DFT results

BaTiO3 [P4mm], tetragonal perovskite structure, in tension along [110], other stresses relaxed by DFT (r2SCAN) (remark: in r2SCAN the structure is unstable, or nearly so, even before it's strained) -> distance between the Ba-O neighbours that the load stretches most (at 12.5% tensile strain) 3.160 Å, distance between the Ba-O neighbours that the load stretches most (at 15% tensile strain) 3.230 Å, distance between the Ba-O neighbours that the load stretches most (at 17.5% tensile strain) 3.300 Å, distance between the Ba-O neighbours that the load stretches most (at 20% tensile strain) 3.370 Å, distance between the Ba-O neighbours that the load stretches most (at 22.5% tensile strain) 3.440 Å, distance between the Ba-O neighbours that the load stretches most (at 25% tensile strain) 3.510 Å